the gas-phase reaction MoH2Cp2 → MoH2Cp + Cp was studied in CCSD(T)//PBE0-D3(BJ) (remark: not checked against measurements; a ground state's spin is unsure), where its reaction enthalpy at 298 K equals 523.9 kJ/mol.

Within ωB97M-V//PBE0-D3(BJ), the gas-phase reaction Zr(OMe)4 + H2S → Zr(OMe)3(SH) + MeOH (remark: not checked against measurements) is found to have a reaction enthalpy at 298 K of 36.6 kJ/mol, a free energy change ΔG for the reaction at 298 K, 1 bar of 29 kJ/mol, a free energy change ΔG for the reaction at 500 K, 1 bar of 22 kJ/mol and a free energy change ΔG for the reaction at 700 K, 1 bar of 14 kJ/mol.

Within PBE0-D3(BJ), the gas-phase reaction Pt(MeCp)Me3 + H2 → PtHMe3 + MeCpH (remark: not checked against measurements; a species has a lower, rearranged form) is found to have a reaction enthalpy at 298 K of 160.2 kJ/mol and an entropy of reaction, ΔS_rxn (T = 298 K, P = 1 bar) of 77 J/(mol K).

Within ωB97M-V//PBE0-D3(BJ), the gas-phase reaction EtCpH → cyclo[C(CHCH3)CHCHCHCH] + H2 (EtCpH: 1-ethylcyclopentadiene) (remark: not checked against measurements) is found to have a reaction enthalpy at 298 K of 111.7 kJ/mol.

Within PW6B95-D3(BJ)//ωB97X-D3(BJ), the gas-phase abstraction Pt(MeCp)(CH3)3 + CH3 → Pt(cyclo[C(CH2)CHCHCHCH])(CH3)3 + CH4 (remark: the same calculation in ωB97M-V missed its lab check on transition metals' reaction enthalpies) is found to have an enthalpy of reaction at 298 K of -62.1 kJ/mol.

the gas-phase reaction MoEt6 + H2O → MoEt5(OH) + C2H6 was studied in PBE0-D3(BJ) (remark: not checked against measurements), where its reaction enthalpy at 298 K equals -129.3 kJ/mol and its entropy of reaction, ΔS_rxn (T = 298 K, P = 1 bar) equals -2 J/(mol K).

the gas-phase reaction V(OiPr)4 + H2O → V(OH)(OiPr)3 + iPrOH was studied in r2SCAN-D4//PBE0-D3(BJ) (remark: not checked against measurements), where its reaction enthalpy at 298 K equals 16.4 kJ/mol.

Within PW6B95-D3(BJ)//ωB97X-D3(BJ), the reaction of Al(CH3)3 with CH3OH to form Al(CH3O)(CH3)2 and CH4 in the gas phase is found to have an enthalpy of reaction at 298 K of -147.9 kJ/mol.